Relaxed structures from a DFT study of the reaction N-SiBr3* + NH3 → N-SiBr2(NH2)* + HBr (co-reactant's ligand exchange; following N-H* + SiBr4 → N-SiBr3* + HBr; the grafted Si is bonded to one NH of the surface) on β-Si3N4(0001) with 6.0 NH2 and 6.0 NH per nm²

They can include metastable forms, forms that only their symmetry keeps from distorting, and reference structures, such as a clean host or a free molecule. Many lattices were held, and may come from another functional. Learned potentials proposed many of the starting structures, and made any amorphous part.

A slab (2 Br, 46 H, 70 N and 46 Si atoms), relaxed in r2SCAN+rVV10 with the first 60 atoms held:
164
Lattice="13.1581 0 0 -6.5791 11.3953 0 0 0 25" pbc="T T F"
H 10.907 0.976 6
H 6.859 1.361 6
H 1.971 1.461 6
H 4.328 4.775 6
H 0.28 5.159 6
H 8.55 5.26 6
H -2.251 8.573 6
H 6.859 8.958 6
H 1.971 9.058 6
H 4.546 1.866 6.36
H -0.657 2.727 6.36
H 9.268 3.005 6.359
H -2.033 5.664 6.36
H 5.922 6.525 6.36
H 2.69 6.803 6.359
H 4.546 9.463 6.36
H -0.657 10.323 6.36
H -3.89 10.602 6.359
N 8.772 0 7.197
Si 10.487 0.212 7.197
Si 7.731 1.378 7.197
Si 1.52 2.207 7.197
N -0.203 2.392 7.197
N 4.609 2.426 7.197
N 8.752 2.779 7.197
N 2.193 3.798 7.197
Si 3.908 4.011 7.197
Si 1.152 5.177 7.197
Si 8.099 6.006 7.197
N -1.97 6.225 7.197
N 6.376 6.19 7.197
N 2.173 6.577 7.197
N -4.386 7.597 7.197
Si -2.672 7.809 7.197
Si 7.731 8.975 7.197
Si 1.52 9.804 7.197
N -0.203 9.989 7.197
N 4.609 10.023 7.197
N -4.406 10.375 7.197
N 4.386 0 8.649
N 10.985 1.02 8.649
N 1.97 1.372 8.649
N 6.782 1.406 8.649
Si 5.059 1.591 8.649
Si -1.152 2.42 8.649
Si 9.251 3.586 8.649
N -2.193 3.798 8.649
N 4.406 4.818 8.649
N 0.203 5.205 8.649
N 8.549 5.171 8.649
Si -1.52 5.39 8.649
Si 5.427 6.218 8.649
Si 2.672 7.384 8.649
N 4.386 7.597 8.649
N -2.173 8.617 8.649
N 1.97 8.969 8.649
N 6.782 9.003 8.649
Si 5.059 9.188 8.649
Si -1.152 10.017 8.649
Si -3.908 11.183 8.649
Si 10.493 0.201 10.103
Si 7.738 1.39 10.103
Si 1.505 2.207 10.102
N -0.22 2.391 10.095
N 4.618 2.413 10.094
N 8.761 2.791 10.094
N 2.192 3.798 10.131
Si 3.914 3.997 10.101
Si 1.157 5.188 10.102
Si 8.086 6.007 10.102
N -1.962 6.212 10.094
N 6.361 6.191 10.094
N 2.182 6.589 10.093
N -4.386 7.598 10.133
Si -2.664 7.798 10.103
Si 7.739 8.988 10.101
Si 1.504 9.803 10.102
N -0.219 9.987 10.096
N 4.616 10.01 10.094
N -4.399 10.39 10.094
N 2.193 11.393 10.136
Si 2.673 7.396 11.55
N 4.385 0.002 11.643
N 10.991 1 11.557
N 1.95 1.377 11.556
N 6.797 1.42 11.556
Si 5.079 1.587 11.555
Si -1.163 2.408 11.558
Si 9.246 3.601 11.556
N -2.193 3.798 11.644
N 4.41 4.802 11.553
N 0.214 5.225 11.556
N 8.531 5.174 11.555
Si -1.508 5.386 11.555
Si 5.419 6.204 11.554
N 4.389 7.597 11.647
N -2.167 8.6 11.558
N 1.945 8.967 11.562
N 6.795 9.019 11.556
Si 5.077 9.185 11.553
Si -1.167 10.007 11.556
Si -3.912 11.201 11.556
N -0.156 2.426 12.938
N 4.565 2.453 12.934
N 8.756 2.724 12.935
N -2.024 6.25 12.935
N 6.425 6.222 12.934
N 2.198 6.511 12.942
N -0.164 10.029 12.94
N 4.553 10.051 12.933
N -4.4 10.322 12.937
Si 10.474 0.236 13.025
Si 7.719 1.37 13.027
Si 1.538 2.21 13.02
Si 3.901 4.02 13.017
Si 1.141 5.155 13.018
Si 8.118 6.006 13.021
Si -2.681 7.825 13.023
Si 7.728 8.96 13.015
Si 1.526 9.825 13.01
N 8.768 0.001 13.19
N 2.196 3.8 13.177
N 8.77 7.597 13.184
H 4.156 1.82 13.624
H 9.508 2.68 13.625
H -0.493 3.106 13.622
H -2.442 5.616 13.618
H 3.001 6.375 13.566
H 6.076 6.887 13.624
H 4.183 9.406 13.626
H -3.638 10.268 13.615
H -0.504 10.712 13.62
H 1.857 7.875 14.131
N 10.907 1.135 14.427
N 6.718 1.302 14.421
N 2.106 1.38 14.423
N 4.334 4.94 14.409
N 0.136 5.101 14.419
N 8.678 5.174 14.425
N -2.247 8.729 14.426
N 1.993 8.869 14.39
N 6.717 8.922 14.426
H -0.54 5.849 14.516
H 6.117 9.732 14.528
H 1.81 0.423 14.554
H 11.88 1.372 14.556
H 6.052 2.043 14.585
H 8.373 4.22 14.564
H 5.309 5.147 14.572
H -1.274 8.959 14.571
H 10.482 0.772 15.273
H 7.153 0.979 15.275
H 2.05 1.911 15.282
H 3.844 4.717 15.265
H 0.652 4.979 15.282
H 8.636 5.708 15.283
H -2.674 8.412 15.287
H 7.236 8.747 15.278
Si 2.08 9.128 16.039
H 4.276 9.909 16.215
N 3.341 10.177 16.499
Br 2.271 7.099 16.986
Br 0.269 10.047 16.976
H 3.347 10.505 17.456

A slab (2 Br, 46 H, 70 N and 46 Si atoms), relaxed in r2SCAN+rVV10 with the first 60 atoms held:
164
Lattice="13.1581 0 0 -6.5791 11.3953 0 0 0 25" pbc="T T F"
H 10.907 0.976 6
H 6.859 1.361 6
H 1.971 1.461 6
H 4.328 4.775 6
H 0.28 5.159 6
H 8.55 5.26 6
H -2.251 8.573 6
H 6.859 8.958 6
H 1.971 9.058 6
H 4.546 1.866 6.36
H -0.657 2.727 6.36
H 9.268 3.005 6.359
H -2.033 5.664 6.36
H 5.922 6.525 6.36
H 2.69 6.803 6.359
H 4.546 9.463 6.36
H -0.657 10.323 6.36
H -3.89 10.602 6.359
N 8.772 0 7.197
Si 10.487 0.212 7.197
Si 7.731 1.378 7.197
Si 1.52 2.207 7.197
N -0.203 2.392 7.197
N 4.609 2.426 7.197
N 8.752 2.779 7.197
N 2.193 3.798 7.197
Si 3.908 4.011 7.197
Si 1.152 5.177 7.197
Si 8.099 6.006 7.197
N -1.97 6.225 7.197
N 6.376 6.19 7.197
N 2.173 6.577 7.197
N -4.386 7.597 7.197
Si -2.672 7.809 7.197
Si 7.731 8.975 7.197
Si 1.52 9.804 7.197
N -0.203 9.989 7.197
N 4.609 10.023 7.197
N -4.406 10.375 7.197
N 4.386 0 8.649
N 10.985 1.02 8.649
N 1.97 1.372 8.649
N 6.782 1.406 8.649
Si 5.059 1.591 8.649
Si -1.152 2.42 8.649
Si 9.251 3.586 8.649
N -2.193 3.798 8.649
N 4.406 4.818 8.649
N 0.203 5.205 8.649
N 8.549 5.171 8.649
Si -1.52 5.39 8.649
Si 5.427 6.218 8.649
Si 2.672 7.384 8.649
N 4.386 7.597 8.649
N -2.173 8.617 8.649
N 1.97 8.969 8.649
N 6.782 9.003 8.649
Si 5.059 9.188 8.649
Si -1.152 10.017 8.649
Si -3.908 11.183 8.649
Si 10.494 0.2 10.104
Si 7.737 1.391 10.104
Si 1.505 2.209 10.101
N -0.219 2.392 10.093
N 4.618 2.413 10.095
N 8.76 2.792 10.095
N 2.194 3.799 10.13
Si 3.915 3.999 10.102
Si 1.159 5.188 10.101
Si 8.087 6.006 10.102
N -1.961 6.214 10.093
N 6.361 6.189 10.093
N 2.184 6.589 10.093
N -4.386 7.597 10.131
Si -2.665 7.798 10.103
Si 7.738 8.987 10.103
Si 1.505 9.803 10.101
N -0.219 9.99 10.093
N 4.615 10.008 10.097
N -4.401 10.39 10.094
N 2.192 11.394 10.138
Si -1.171 10.01 11.548
N 4.379 0.003 11.64
N 10.993 1 11.557
N 1.949 1.378 11.555
N 6.793 1.423 11.562
Si 5.072 1.586 11.555
Si -1.162 2.409 11.556
Si 9.251 3.605 11.554
N -2.189 3.802 11.641
N 4.418 4.796 11.557
N 0.219 5.227 11.555
N 8.533 5.175 11.555
Si -1.503 5.39 11.556
Si 5.423 6.203 11.557
Si 2.676 7.396 11.55
N 4.391 7.595 11.646
N -2.168 8.602 11.555
N 1.944 8.966 11.56
N 6.796 9.018 11.557
Si 5.078 9.184 11.558
Si -3.919 11.2 11.555
N -0.156 2.431 12.935
N 4.559 2.44 12.945
N 8.773 2.721 12.935
N 6.429 6.22 12.936
N -2.014 6.257 12.934
N 2.205 6.509 12.943
N -0.162 10.048 12.922
N 4.557 10.049 12.937
N -4.408 10.327 12.939
Si 10.483 0.232 13.028
Si 7.733 1.371 13.018
Si 1.535 2.211 13.018
Si 3.903 4.018 13.02
Si 1.145 5.156 13.018
Si 8.125 6.011 13.02
Si -2.677 7.83 13.025
Si 7.723 8.963 13.024
Si 1.526 9.822 13.008
N 8.774 0 13.193
N 2.198 3.798 13.175
N -4.383 7.602 13.181
H 4.097 1.809 13.606
H 9.54 2.661 13.608
H -0.491 3.116 13.616
H -2.421 5.625 13.625
H 3.011 6.367 13.562
H 6.09 6.903 13.615
H -3.65 10.282 13.621
H -0.538 10.679 13.627
H 4.226 9.421 13.666
H 1.909 7.879 14.144
N 10.917 1.152 14.418
N 2.104 1.381 14.422
H 6.017 2.056 14.446
N 4.335 4.939 14.412
N 0.14 5.091 14.416
N 8.691 5.178 14.42
N -2.242 8.732 14.429
N 1.96 8.88 14.395
N 6.723 8.883 14.429
N 6.758 1.361 14.463
H 11.898 1.379 14.519
H -0.511 5.855 14.542
H 1.79 0.43 14.562
H 8.399 4.219 14.552
H 5.309 5.165 14.559
H -1.266 8.916 14.622
H 6.077 9.635 14.62
H 10.547 0.772 15.282
H 7.348 1.526 15.274
H 2.045 1.919 15.277
H 3.869 4.687 15.273
H 0.656 4.934 15.273
H 8.655 5.704 15.283
H -2.719 8.447 15.275
H 7.195 8.587 15.273
H 0.248 10.967 15.7
Si 1.802 9.207 16.031
N 0.526 10.258 16.379
Br 3.741 9.968 16.91
Br 1.475 7.299 17.143
H 0.358 10.567 17.325

A slab (2 Br, 46 H, 70 N and 46 Si atoms), relaxed in r2SCAN+rVV10 with the first 60 atoms held:
164
Lattice="13.1581 0 0 -6.5791 11.3953 0 0 0 25" pbc="T T F"
H 10.907 0.976 6
H 6.859 1.361 6
H 1.971 1.461 6
H 4.328 4.775 6
H 0.28 5.159 6
H 8.55 5.26 6
H -2.251 8.573 6
H 6.859 8.958 6
H 1.971 9.058 6
H 4.546 1.866 6.36
H -0.657 2.727 6.36
H 9.268 3.005 6.359
H -2.033 5.664 6.36
H 5.922 6.525 6.36
H 2.69 6.803 6.359
H 4.546 9.463 6.36
H -0.657 10.323 6.36
H -3.89 10.602 6.359
N 8.772 0 7.197
Si 10.487 0.212 7.197
Si 7.731 1.378 7.197
Si 1.52 2.207 7.197
N -0.203 2.392 7.197
N 4.609 2.426 7.197
N 8.752 2.779 7.197
N 2.193 3.798 7.197
Si 3.908 4.011 7.197
Si 1.152 5.177 7.197
Si 8.099 6.006 7.197
N -1.97 6.225 7.197
N 6.376 6.19 7.197
N 2.173 6.577 7.197
N -4.386 7.597 7.197
Si -2.672 7.809 7.197
Si 7.731 8.975 7.197
Si 1.52 9.804 7.197
N -0.203 9.989 7.197
N 4.609 10.023 7.197
N -4.406 10.375 7.197
N 4.386 0 8.649
N 10.985 1.02 8.649
N 1.97 1.372 8.649
N 6.782 1.406 8.649
Si 5.059 1.591 8.649
Si -1.152 2.42 8.649
Si 9.251 3.586 8.649
N -2.193 3.798 8.649
N 4.406 4.818 8.649
N 0.203 5.205 8.649
N 8.549 5.171 8.649
Si -1.52 5.39 8.649
Si 5.427 6.218 8.649
Si 2.672 7.384 8.649
N 4.386 7.597 8.649
N -2.173 8.617 8.649
N 1.97 8.969 8.649
N 6.782 9.003 8.649
Si 5.059 9.188 8.649
Si -1.152 10.017 8.649
Si -3.908 11.183 8.649
Si 10.491 0.201 10.1
Si 7.737 1.385 10.102
Si 1.504 2.208 10.102
N -0.221 2.393 10.096
N 4.617 2.413 10.095
N 8.761 2.789 10.097
N 2.192 3.799 10.13
Si 3.914 3.997 10.102
Si 1.16 5.189 10.102
Si 8.087 6.012 10.099
N -1.96 6.213 10.095
N 6.361 6.189 10.094
N 2.183 6.59 10.094
N -4.385 7.6 10.126
Si -2.665 7.799 10.102
Si 7.739 8.989 10.101
Si 1.504 9.802 10.101
N -0.22 9.987 10.095
N 4.619 10.011 10.096
N -4.401 10.392 10.095
N 2.193 11.391 10.124
Si 9.247 3.609 11.549
N 4.381 0.002 11.643
N 10.982 1.006 11.552
N 1.95 1.379 11.557
N 6.795 1.407 11.552
Si 5.079 1.586 11.556
Si -1.165 2.408 11.558
N 4.411 4.799 11.556
N 0.22 5.225 11.559
N 8.544 5.188 11.552
Si -1.501 5.389 11.556
Si 5.417 6.203 11.554
Si 2.674 7.4 11.552
N 4.391 7.599 11.648
N -2.17 8.601 11.555
N 1.946 8.969 11.561
N 6.799 9.015 11.557
Si 5.082 9.186 11.555
Si -1.17 10.009 11.553
Si -3.916 11.201 11.557
N -2.192 3.802 11.651
N -0.157 2.425 12.938
N 4.581 2.451 12.942
N 8.715 2.745 12.922
N 6.423 6.212 12.935
N -2.01 6.259 12.937
N 2.204 6.516 12.945
N -0.168 10.025 12.934
N 4.574 10.059 12.935
N -4.408 10.326 12.939
Si 10.467 0.225 13.016
Si 7.709 1.369 13.029
Si 1.539 2.21 13.022
Si 3.906 4.017 13.022
Si 1.15 5.16 13.021
Si 8.116 6.015 13.013
Si -2.678 7.831 13.023
Si 7.725 8.962 13.024
Si 1.522 9.83 13.008
N 8.766 0.011 13.144
N 2.198 3.798 13.179
N -4.382 7.598 13.179
H 4.176 1.819 13.634
H -0.495 3.094 13.631
H -2.36 5.621 13.649
H 3.009 6.378 13.566
H 6.084 6.895 13.616
H -3.65 10.283 13.622
H -0.523 10.677 13.633
H 4.234 9.425 13.654
H 9.183 3.07 13.758
H 1.933 7.917 14.174
N 2.101 1.381 14.426
N 4.326 4.936 14.414
N 0.154 5.113 14.433
N 8.628 5.173 14.45
N -2.252 8.731 14.428
N 1.998 8.92 14.403
N 6.727 8.876 14.428
N 10.989 0.918 14.517
H 11.991 1.084 14.538
N 6.776 1.287 14.462
H 1.801 0.427 14.57
H 5.287 5.195 14.579
H -0.46 5.904 14.581
H -1.276 8.91 14.619
H 6.076 9.623 14.625
H 6.089 1.99 14.689
H 8.05 4.391 14.732
H 10.543 1.788 14.787
H 8.743 5.799 15.239
H 7.231 0.876 15.269
H 2.066 1.917 15.283
H 3.827 4.741 15.27
H 0.673 4.914 15.281
H -2.732 8.457 15.275
H 7.187 8.562 15.272
H 3.187 11.31 15.849
Si 2.1 9.244 16.045
N 2.419 10.872 16.371
Br 3.626 7.807 16.868
Br 0.237 8.743 17.188
H 2.421 11.16 17.34

A slab (2 Br, 46 H, 70 N and 46 Si atoms), relaxed in r2SCAN+rVV10 with the first 60 atoms held:
164
Lattice="13.1581 0 0 -6.5791 11.3953 0 0 0 25" pbc="T T F"
H 10.907 0.976 6
H 6.859 1.361 6
H 1.971 1.461 6
H 4.328 4.775 6
H 0.28 5.159 6
H 8.55 5.26 6
H -2.251 8.573 6
H 6.859 8.958 6
H 1.971 9.058 6
H 4.546 1.866 6.36
H -0.657 2.727 6.36
H 9.268 3.005 6.359
H -2.033 5.664 6.36
H 5.922 6.525 6.36
H 2.69 6.803 6.359
H 4.546 9.463 6.36
H -0.657 10.323 6.36
H -3.89 10.602 6.359
N 8.772 0 7.197
Si 10.487 0.212 7.197
Si 7.731 1.378 7.197
Si 1.52 2.207 7.197
N -0.203 2.392 7.197
N 4.609 2.426 7.197
N 8.752 2.779 7.197
N 2.193 3.798 7.197
Si 3.908 4.011 7.197
Si 1.152 5.177 7.197
Si 8.099 6.006 7.197
N -1.97 6.225 7.197
N 6.376 6.19 7.197
N 2.173 6.577 7.197
N -4.386 7.597 7.197
Si -2.672 7.809 7.197
Si 7.731 8.975 7.197
Si 1.52 9.804 7.197
N -0.203 9.989 7.197
N 4.609 10.023 7.197
N -4.406 10.375 7.197
N 4.386 0 8.649
N 10.985 1.02 8.649
N 1.97 1.372 8.649
N 6.782 1.406 8.649
Si 5.059 1.591 8.649
Si -1.152 2.42 8.649
Si 9.251 3.586 8.649
N -2.193 3.798 8.649
N 4.406 4.818 8.649
N 0.203 5.205 8.649
N 8.549 5.171 8.649
Si -1.52 5.39 8.649
Si 5.427 6.218 8.649
Si 2.672 7.384 8.649
N 4.386 7.597 8.649
N -2.173 8.617 8.649
N 1.97 8.969 8.649
N 6.782 9.003 8.649
Si 5.059 9.188 8.649
Si -1.152 10.017 8.649
Si -3.908 11.183 8.649
Si 10.489 0.199 10.101
Si 7.737 1.39 10.103
Si 1.507 2.208 10.102
N -0.219 2.391 10.096
N 4.617 2.413 10.094
N 8.762 2.79 10.093
N 2.191 3.8 10.133
Si 3.914 3.998 10.102
Si 1.157 5.189 10.104
Si 8.087 6.007 10.101
N -1.959 6.211 10.097
N 6.362 6.188 10.093
N 2.182 6.589 10.089
N -4.384 7.598 10.131
Si -2.663 7.798 10.104
Si 7.74 8.988 10.102
Si 1.502 9.802 10.102
N -0.221 9.989 10.095
N 4.617 10.01 10.095
N -4.4 10.391 10.095
N 2.19 11.392 10.133
Si -1.169 2.402 11.55
Si 2.68 7.402 11.537
N 4.381 0.005 11.642
N 10.98 1 11.557
N 1.951 1.381 11.557
N 6.798 1.423 11.556
Si 5.078 1.588 11.555
Si 9.246 3.6 11.554
N -2.192 3.797 11.65
N 4.409 4.799 11.555
N 0.219 5.229 11.566
N 8.534 5.175 11.554
Si -1.503 5.386 11.56
Si 5.42 6.201 11.554
N 4.394 7.597 11.64
N -2.164 8.598 11.559
N 1.943 8.967 11.56
N 6.798 9.018 11.557
Si 5.081 9.185 11.555
Si -1.169 10.011 11.555
Si -3.916 11.202 11.557
N -0.155 2.405 12.926
N 4.566 2.455 12.934
N 8.757 2.722 12.933
N -2.024 6.245 12.946
N 6.424 6.214 12.935
N 2.219 6.504 12.923
N -0.166 10.044 12.933
N 4.559 10.05 12.934
N -4.408 10.327 12.94
Si 10.471 0.227 13.025
Si 7.717 1.369 13.03
Si 1.54 2.206 13.024
Si 3.901 4.021 13.023
Si 1.157 5.16 13.029
Si 8.118 6.008 13.016
Si -2.679 7.828 13.026
Si 7.725 8.962 13.023
Si 1.52 9.821 13.017
N 8.767 0 13.197
N 2.192 3.794 13.184
N -4.385 7.597 13.179
H 3.025 6.364 13.543
H 4.181 1.82 13.633
H 9.502 2.695 13.629
H -2.496 5.617 13.6
H 6.085 6.897 13.615
H -3.649 10.28 13.622
H -0.512 10.715 13.62
H -0.606 2.897 13.688
H 4.222 9.419 13.657
H 1.929 7.846 14.002
N 10.93 1.119 14.436
N 6.721 1.318 14.424
N 2.082 1.383 14.435
N 4.321 4.943 14.411
N 8.686 5.173 14.42
N -2.245 8.732 14.425
N 1.969 8.828 14.352
N 6.725 8.876 14.426
N 0.284 5.299 14.516
H -0.575 5.839 14.461
H 1.795 0.428 14.595
H 11.925 1.161 14.62
H 6.073 2.069 14.604
H 8.358 4.227 14.563
H 5.285 5.177 14.595
H -1.274 8.963 14.584
H 6.064 9.616 14.617
H 0.134 4.459 15.058
H 10.448 0.787 15.265
H 7.127 0.939 15.269
H 2.128 1.924 15.287
H 3.781 4.806 15.253
H 8.634 5.712 15.275
H -2.691 8.44 15.285
H 7.19 8.577 15.273
H 1.35 6.548 15.975
Si 2.007 8.802 16.021
N 1.925 7.193 16.523
Br 3.873 9.693 16.892
Br 0.388 10.102 16.901
H 1.971 6.944 17.499
